First-principles data

| Crystal | Symmetry | System | Functional | Cell volume per atom [Å3/atom] |
|---|---|---|---|---|
| β-pyrochlore CsOs$_{2}$O$_{6}$ | - | at p = 12 GPa | DFT (PBEsol) | 13 |
| LuBiTa$_{2}$Se$_{8}$ | Cm, No. 8 | - | DFT (PBEsol) | 27 |
| MgZn$_{6}$O$_{7}$ | R3m, No. 160 | - | rigid-ion Morse (force field) | 12 |
| Bi$_{2}$Te | P$\bar{3}$m1, No. 164 | ε$_{biax}$ = +0.75% in the (0001) plane | DFT-LDA | 33 |